Calculated properties

Q: What does HSE06 give for a neutral P-site vacancy (V_P) in ordered AlP0.5As0.5 (space group #115) (64-atom simulation cell) (remark: doubtful: the k-mesh, or the interpolation on it, may be too coarse)?
A: The theoretical largest eigenvalue gap in the neighborhood of the Fermi level is 1.636 eV, the theoretical ε(lowest unoccupied) − ε(highest occupied) is 0.000 eV and the maximum spin magnetic moment on a single atom is 0.005 μ_B.

Task: estimate the r2SCAN result for Ni2B (space group #140).
Answer: density of states within about 0.4 eV of the Fermi energy 0.617 states/eV per atom

Q: What does HSE06@PBE give for an atomically thin sheet of ordered GaSe0.5S0.5 (space group #164) (4-layer stack)?
A: The ionization potential (IP) is 6.02 eV.

Task: estimate the PBEsol result for the (1 0 0) surface of Au4O3S3 (space group #5) (12.9 Å slab) (remark: doubtful: it includes the strain energy of another functional's geometry).
Answer: surface energy γ 1.12 J/m²

Task: estimate the PBE result for the (0 1 0) surface of IrNiSi2 (space group #26) (17.9 Å slab).
Answer: mean distance to the closest neighbouring atom 2.334 Å, distance between the top and bottom atomic planes of the slab 16.77 Å and shortest interatomic contact 2.310 Å

Task: estimate the r2SCAN result for TaC (space group #216) (remark: doubtful: it includes the strain energy of another functional's geometry).
Answer: enthalpy of formation -0.26 eV/atom
In the lab, TaC (Fm-3m) shows a formation enthalpy of -146.4 kJ/mol (single crystal, 298 K).

Task: estimate the r2SCAN+rVV10 result for an atomically thin sheet of ordered WS1.5Se0.5 (space group #6) (1-layer) (remark: doubtful).
Answer: ionization potential (IP) 5.92 eV

Task: estimate the PBEsol result for Tl3GaAl4 (space group #166).
Answer: enthalpy of formation 0.26 eV/atom

Q: What does PBEsol+D3(BJ) give for tetragonal Cu2S?
A: The theoretical band gap is 0.54 eV.
Experiment gives Cu2S (P21/c) a band gap of 1.2 eV (indirect).

Q: What does BLYP give for As at the Se position (As_Se) (site 3 of 3) in ordered TaS0.5Se1.5 (space group #156) (on 1 of 12 sublattice sites) (remark: doubtful)?
A: The density of states within about 0.4 eV of the Fermi energy is 0.655 states/eV per atom.

Task: estimate the r2SCAN result for Pd2HgTe3 (space group #164).
Answer: density of states within about 0.4 eV of the Fermi energy 0.267 states/eV per atom

Task: estimate the PBEsol result for a (0001) film of Ba3GaN3 (about 8 Å thick (on the ordered crystal's own axes)).
Answer: conduction band minimum below the vacuum level 2.36 eV

Task: estimate the SCAN result for Zr at the Sc position (Zr_Sc) in Sc2GaN3 (space group #164) (on 1 of 8 sublattice sites) (remark: doubtful: it includes the strain energy of another functional's geometry).
Answer: substitution energy E_sub 0.62 eV

Q: What does r2SCAN give for ordered Mg2TiSi0.5Ge0.5O6 (space group #146) (remark: doubtful: it includes the strain energy of another functional's geometry)?
A: The enthalpy of formation is -2.91 eV/atom.

Q: What does PBE give for Fe2CoPd (space group #123)?
A: The density of states within about 0.2 eV of the Fermi energy is 0.720 states/eV per atom, the average Fermi velocity is 3.372 10⁵ m/s, the spin polarisation in the vicinity of the Fermi level is -60.02 %, the modulus of rigidity (Hill average) is 72.06 GPa, the Young's modulus E in the Hill approximation is 189.9 GPa and the elastic tensor component C11 is 273.3 GPa.

Task: estimate the PBE result for Ge at the Si position (Ge_Si) in SiO2 (space group #82) (on 1 of 12 sublattice sites).
Answer: unit-cell edge length a 8.857 Å, c-axis lattice parameter 5.078 Å, mean dopant–neighbour distance over the 4 closest atoms 1.749 Å and per-atom volume change ΔV/V_0 0.139 %